First-principles data

crystal, symmetry, system, functional, remark, specific surface energy [J/m^2]
Zr6CO2, "P-31m, trigonal", "(10-10) face, film thickness 14.6 Å", HSE06, doubtful: it includes the strain energy of another functional's geometry, 1.63
VW2Ge3Si3, "I4mm, tetragonal", "(110) face, film thickness 9.1 Å", HSE06, doubtful: it includes the strain energy of another functional's geometry, 2.25
EuOF, "R-3m, rhombohedral", "(0001) face, film thickness 6.4 Å", BEEF-vdW, doubtful: it includes the strain energy of another functional's geometry, 0.81
NbRu3Ni2Al4, Amm2, "(010) surface, 6.3 Å film", PBEsol, -, 2.29
Ni3Si4, "R-3m, rhombohedral", "(11-20) face, film thickness 9.0 Å", r2SCAN, -, 1.76
Sc2Co3Si, "P63/mmc, hexagonal", "(10-10) face, film thickness 8.6 Å", MACE-MPA-0 (machine-learned potential), -, 2.03
V8Ru, "I4/mmm, tetragonal", "(110) face, film thickness 18.8 Å", HSE06, doubtful: it includes the strain energy of another functional's geometry, 2.97
YHfPt4Ga2, "P-6m2, hexagonal", "(11-20) face, film thickness 8.6 Å", HSE06, doubtful: it includes the strain energy of another functional's geometry, 1.65
BaIr2BAs, I4mm, "(100) surface, 9.9 Å film", HSE06, doubtful: it includes the strain energy of another functional's geometry, 1.30
ZrPd2Zn2, "P4/mbm, tetragonal", "(100) face, film thickness 11.0 Å", r2SCAN, -, 1.72
AgNbSe3, Cmcm, "(100) surface, 6.9 Å film", r2SCAN, -, 0.63
BaIrIn2, Cmcm, "(110) surface, 12.3 Å film", r2SCAN+D3(BJ)-ATM, -, 1.09
Hg2SeTe, Pmn21, "(100) surface, 6.7 Å film", PBEsol, -, 0.20
Zr5In, "Cmmm, orthorhombic", "(010) face, film thickness 20.4 Å", PBEsol, -, 1.82
U2AsN2, "P-3m1, trigonal", "(11-20) face, film thickness 7.6 Å", TM, doubtful: it includes the strain energy of another functional's geometry, 1.62
Li4SrBi2, R-3m, "(10-10) surface, 6.9 Å film", HSE12, doubtful: it includes the strain energy of another functional's geometry, 0.77
Cs3ClBr2, "P-3m1, trigonal", "(10-10) face, film thickness 8.7 Å", PET-MAD-S 1.6+D3(BJ) (machine-learned potential), -, 0.32
SrAgZn2In, "Imm2, orthorhombic", "(100) face, film thickness 8.6 Å", r2SCAN, -, 0.79
AuSb, Fm-3m, "(110) surface, 6.0 Å film", LDA, doubtful: it includes the strain energy of another functional's geometry, 0.78
Ca2MgPt2, "Immm, orthorhombic", "(100) face, film thickness 4.3 Å", PBEsol, -, 0.99
SrLa5Au6, "Cmmm, orthorhombic", "(100) face, film thickness 7.9 Å", PBEsol, -, 0.81
Cd4ZnTe5, Cm, "(010) surface, 9.0 Å film", rev-vdW-DF2, doubtful: it includes the strain energy of another functional's geometry, 0.32
BiO2, "C2/c, monoclinic", "(001) face, film thickness 14.6 Å", vdW-DF2, doubtful: it includes the strain energy of another functional's geometry, 1.01
Ta3W2Ru, "P4/mmm, tetragonal", "(101) face, film thickness 12.1 Å", PBEsol, -, 3.49